First-principles data

Task: estimate the GGA-PBEsol result for ordered ZnSn$_{0.5}$Ge$_{0.5}$As$_2$ (I-4) (remark: without LO-TO splitting).
Answer: maximum zone-center phonon frequency (no LO-TO splitting) 255 cm^-1

Task: estimate the r²SCAN result for Sc$_2$Te (I4/mmm) ((001) plane strained biaxially by -3%) (remark: without LO-TO splitting).
Answer: maximum zone-center phonon frequency (no LO-TO splitting) 306 cm^-1

Q: What does GGA-PBEsol give for LuCoIrGe2 (I-4m2) (+1.5% biaxial strain in the (001) plane) (remark: without LO-TO splitting)?
A: The maximum zone-center phonon frequency (no LO-TO splitting) is 302 cm^-1.

Task: estimate the HSE06+D3(BJ) result for NiTe (R-3m) (-2% uniaxial strain along [1-100]) (remark: without LO-TO splitting).
Answer: maximum zone-center phonon frequency (no LO-TO splitting) 258 cm^-1

Task: estimate the DFT-LDA result for BaAg$_2$Al (R-3m) (remark: without LO-TO splitting).
Answer: maximum zone-center phonon frequency (no LO-TO splitting) 277 cm^-1

Q: What does MACE-MPA-0 (machine-learned potential) give for ordered Zn$_{0.5}$Cd$_{0.5}$O (P4/mmm) (ε_[001] = +2.4%, uniaxial) (remark: without LO-TO splitting)?
A: The maximum zone-center phonon frequency (no LO-TO splitting) is 408 cm^-1.

Q: What does SevenNet-l3i5 (machine-learned potential) give for Mg3HgTe4 (Pm) (on the lattice of Cd3HgTe4) (remark: without LO-TO splitting)?
A: The maximum zone-center phonon frequency (no LO-TO splitting) is 212 cm^-1.

Task: estimate the r²SCAN result for Rb$_2$TeO$_3$ (rubidium tellurite) (P321) ((0001) plane strained biaxially by -0.75%) (remark: without LO-TO splitting).
Answer: maximum zone-center phonon frequency (no LO-TO splitting) 772 cm^-1

Task: estimate the PET-OMAD-S (machine-learned potential) result for Sc$_3$Te (Cmcm) (remark: without LO-TO splitting).
Answer: maximum zone-center phonon frequency (no LO-TO splitting) 247 cm^-1

Q: What does r²SCAN+D3(BJ) give for Li$_2$HfI$_6$ (R-3) (remark: without LO-TO splitting)?
A: The maximum zone-center phonon frequency (no LO-TO splitting) is 240 cm^-1.

Q: What does SevenNet-0+D3(BJ) (machine-learned potential) give for HfBaSiO₅ (C2/c, monoclinic) (remark: without LO-TO splitting)?
A: The maximum zone-center phonon frequency (no LO-TO splitting) is 925 cm^-1.

Task: estimate the PET-OMat-S (machine-learned potential) result for YRu$_2$P$_2$ (I4/mmm) (+2.25% shear, axes [100] and [001]) (remark: without LO-TO splitting).
Answer: maximum zone-center phonon frequency (no LO-TO splitting) 406 cm^-1